DFT results

compound	symmetry	method	formation energy from the elements [eV atom⁻¹]
Ir$_{3}$P$_{3}$Pt$_{5}$	Pmmm	r2SCAN	-0.4
Al$_{5}$As$_{5}$Ba$_{2}$	P3m1	r2SCAN	-0.8
Ni4MnRe2As4TeO26	P3	r2SCAN+U+rVV10	-1.5
chalcopyrite GaInP$_{2}$	-	HSE06+D3	-0.4